First-principles data

With optB88-vdW//r2SCAN+rVV10, we obtain for the reaction OH* + BuSH → SBu* + H2O (BuSH = butanethiol) on native copper oxide modeled as Cu<sub>2</sub>O(100) with 5.6 bridging OH nm⁻² (1.43 nm² surface unit cell) (remark: r2SCAN+rVV10 missed its lab check on barriers) a surface reaction barrier starting from the adsorbed state of 0.61 eV and a transition-state energy relative to the separated reactants of -0.22 eV.